DFT results

## Ca2Pt7 in R-3m, no. 166
r2SCAN meta-GGA results
real part ε_1 of the complex permittivity for 633 nm light: -12
Im(ε) at 633 nm: 21

## Zr3Ag2Zn in P4/mmm
r2SCAN meta-GGA results
average QTAIM charge of Zr: 1.21 e
average QTAIM charge of Ag: -1.27 e
average QTAIM charge of Zn: -1.09 e

## Mg2Cr3TiS8 in R-3m, no. 166
r2SCAN meta-GGA results
bulk modulus: 87 GPa

## NiCl3 in P312
r2SCAN+U+rVV10 results
m_h* (ab plane): 4.8 m_e